Computed values

Calculations on TiSTe in P3m1, no. 156 (+1.2% biaxial strain parallel to (0001)) with r2SCAN+D3(BJ) yield a density of states within about 0.2 eV of the Fermi energy of 0.375 states/eV per atom, a strain-induced change in total energy of 2.389 meV atom⁻¹ and a ⟨σ∥⟩ (tension positive) of 1.554 GPa.

Calculations on SrAuCdGe₂ in I4̄m2, no. 119 with MACE-MPA-0 (machine-learned potential) yield a lowest optical phonon frequency at Γ (imaginary shown as negative) of 31.51 1/cm.

With SevenNet-l3i5 (machine-learned potential), we obtain for Pd₆IrPt in P4/mmm, no. 123 (remark: without LO-TO splitting) a maximum zone-center phonon frequency (no LO-TO splitting) of 194 1/cm.

With HSE, we obtain for NaGaO₂ in R3̄m, no. 166 (constrained to the AgGaO₂ lattice) a theoretical Eg^dir of 2.898 eV.